K2HgF5 [P4/mmm]; r²SCAN+SOC; atomic volume: 19 A^3/atom
rhombohedral B5N2P2Sb [No. 160]; optB88-vdW (remark: doubtful); electronic density of states near the Fermi level (within about 0.2 eV): 0.142 states/eV per atom